First-principles data

[PBEsol] CaMg2PBi in P3m1 (remark: doubtful): electron band mass = 0.36 m₀
[TASK] SnGeC₂ in Cm: electron band mass = 0.18 m₀
[PBEsol] MgCdZnO3 in P3m1, +2% biaxial strain in the (11-20) plane: cell volume per atom = 10.9 Å^3/atom
[PBE] Sn₃GeO₈ in Cmmm (remark: without LO-TO splitting): ω_max(Γ) = 727 cm^-1
[PBE] Pb₅GeS₄Se₂ in C2/m: cell volume per atom = 26.9 Å^3/atom
[r2SCAN] NbSi3C4 in P3m1: enthalpy of formation = -0.14 eV/atom
[PBE] Sr₂TiHfO₆ in Amm2, (001) biaxial strain, ε = -2%: distance from strontium to the furthest atom in its first coordination sphere = 3.250 Å, lattice strain Δd/d0 of the (001) planes = 1.551 %
[PBEsol] Li₂SnWO₆ in R3: hole eff. mass (directional harmonic avg.) = 2.393 m₀
[PBEsol] CaCu5-type lanthanum pentanickel in P6/mmm: near-Fermi-level density of states (DOS, window half-width ≈ 0.2 eV) = 1.061 states/eV per atom, spin polarisation of the electronic states near the Fermi level = -21.23 %, largest local spin magnetic moment μ_spin = 0.336 Bohr magnetons
[HSE06] cubic LaAlO3 in Pm-3m: calculated minimum vertical band gap = 5.053 eV; vs measured: LaAlO3 (perovskite, R-3c): band gap = 5.6 eV
[mBJ] HfZrTi₂O₈ in Imm2 (remark: doubtful): electron band mass = 1.11 m₀
[LDA] chromium(III) chloride, sheet: ionization potential (IP) = 6.46 eV
[PET-OMat-S (machine-learned potential)] Co₂RuSi in Fm-3m: cell volume per atom = 11.9 Å^3/atom
[PBEsol] LaLuY₂O₆ in Pm, uniaxially strained by -3% along [010], zero transverse strain (remark: doubtful): hole eff. mass (directional harmonic avg.) = 1.063 m₀
[revTPSS] SnSi₇C₈ in R3m, [0001], [1-100] shear strain component = +2.4% (remark: doubtful): electron band mass = 0.48 m₀
[LDA] GaAlN₂ in P3m1: hole eff. mass (directional harmonic avg.) = 0.667 m₀
[r2SCAN] InGa₃Sb₄ in Amm2, at 2 GPa: lattice parameter a = 4.359 Å, cell length b = 8.726 Å, c lattice constant = 12.33 Å, crystal density = 5.742 g cm⁻³, average distance from each atom to its closest neighbor = 2.646 Å, minimum first-shell distance around In = 2.742 Å
[MACE-MPA-0 (machine-learned potential)] Cd3ZnTe4 in Cm: enthalpy of formation = -0.49 eV/atom
[SevenNet-l3i5 (machine-learned potential)] Sc₂GaAlO₆ in R3: enthalpy of formation = -2.93 eV/atom
[MACE-MPA-0 (machine-learned potential)] MgZn5O6 in Cm (remark: without LO-TO splitting): ω_max(Γ) = 539 cm^-1
[PBE] Ag₂CuSn in Pm: near-Fermi-level density of states (DOS, window half-width ≈ 0.4 eV) = 0.258 states/eV per atom
[PBE] InGaAl2O6 in R3, -1.5% uniaxial strain along [11-20]: electron band mass = 0.30 m₀
[PBE] Li2HfWO6 in R3, +2.4% uniaxial strain along [0001]: cell volume per atom = 11.0 Å^3/atom
[r2SCAN] Ru₃NiGeSi₃ in Pm, constrained to the Pt₃NiGeSi₃ lattice: near-Fermi-level density of states (DOS, window half-width ≈ 0.2 eV) = 0.695 states/eV per atom
[PBE] TlO4Cl in F-43m, +0.75% biaxial strain in the (110) plane (remark: doubtful): electron band mass = 0.79 m₀
[LDA] W3MoS2Se6 in P3m1, +0.8% biaxial strain in the (0001) plane: electron band mass = 0.71 m₀
[PBE] Pd₅CuSn₂ in Pmm2: cell volume per atom = 16.3 Å^3/atom
[PW91] ZrHfN₂ in P-6m2: near-Fermi-level density of states (DOS, window half-width ≈ 0.2 eV) = 0.270 states/eV per atom
[SevenNet-l3i5 (machine-learned potential)] In₄GaP₄As in Cm, (001) biaxial strain, ε = -1%: cell volume per atom = 25.6 Å^3/atom
[PBE] HfZr₄N₅ in C2/m, [010], [100] shear strain component = +4.5%: average distance from each atom to its closest neighbor = 2.237 Å, minimum first-shell distance around Hf = 2.212 Å, distance from hafnium to the furthest atom in its first coordination sphere = 2.298 Å
[PBE] potassium tungstate in Fd-3m: crystal density = 4.228 g cm⁻³, average distance from each atom to its closest neighbor = 2.073 Å, lattice parameter a = 10.08 Å, K-site bond length averaged over the 6 nearest neighbours = 2.760 Å; vs measured: K2WO4 (monoclinic, C2/m): density = 4.208 g/cm³
[PET-OMat-S+D3(BJ) (machine-learned potential)] HfNiSi in F-43m: incompressibility = 166 GPa